DFT results

Task: estimate the BLYP+D3 result for Mg substituting for In in a sheet of InGaSSe (1 in 9).
Answer: computed maximum gap around the Fermi energy 1.193 eV and computed HOMO-LUMO gap 0.000 eV

Task: estimate the PBE+D3 result for neutral antisite gallium on the selenium sublattice (site 3 of 3) in a sheet of ordered GaSe0.875S0.125 (32-atom supercell).
Answer: computed maximum gap around the Fermi energy 0.585 eV and computed HOMO-LUMO gap 0.000 eV

Q: What does DFT-LDA give for Ag substituting for Hg in Cs2HgS2 (space group P21/c) (1 in 6)?
A: The computed maximum gap around the Fermi energy is 1.948 eV and the computed HOMO-LUMO gap is 0.000 eV.

Task: estimate the r2SCAN meta-GGA result for Al3InSc2N6 (space group #8).
Answer: computed maximum gap around the Fermi energy 2.198 eV and computed HOMO-LUMO gap 2.198 eV

As measured, unstrained SnO2 (tetragonal, P42/mnm) has a band gap of 3.54 eV (300 K).
Task: estimate the HSE06@PBE result for SnO2 (space group #65) (at a (110) biaxial strain of -2.4%).
Answer: computed maximum gap around the Fermi energy 2.857 eV and computed HOMO-LUMO gap 2.857 eV

Task: estimate the optB86b-vdW result for Bi substituting for Mo in a sheet of MoSSe (1 in 12).
Answer: computed maximum gap around the Fermi energy 0.479 eV and computed HOMO-LUMO gap 0.000 eV

Q: What does DFT (PBEsol) give for a substitutional tin impurity at the aluminum site (site 2 of 2) in Al2HgSe4 (space group #5) (25% Sn doping, +3% biaxial strain in the (110) plane)?
A: The computed maximum gap around the Fermi energy is 0.573 eV and the computed HOMO-LUMO gap is 0.000 eV.

Task: estimate the HSEsol result for AlGa2LuO6 (space group #146).
Answer: computed maximum gap around the Fermi energy 5.249 eV and computed HOMO-LUMO gap 5.249 eV